DFT results

According to revTPSS, Rb3PtH5 (P4/mbm) has a computed widest gap in the density of states around EF of 3.090 eV and a computed HOMO-LUMO energy gap ΔEHL of 3.090 eV.